Computed values

Within r2SCAN meta-GGA, the Ti-Cu-Be compound TiCu6Be6 (Immm, #71) is found to have a Ti 3d orbital occupancy per atom of 2.8, a centroid of the occupied Ti 3d PDOS (EF = 0) of -1.83 eV, a Cu 3d orbital occupancy per atom of 9.6 and a centroid of the occupied Cu 3d PDOS (EF = 0) of -3.63 eV.